Simulation summary

* monoclinic Sc$_{6}$Te$_{3}$SeS$_{2}$ (No. 12), neutral $\mathrm{V_{Te}}$ (site 1 of 2), vs. pure elements, 36 atoms/cell: DFT-PBEsol energy of formation 3.2 eV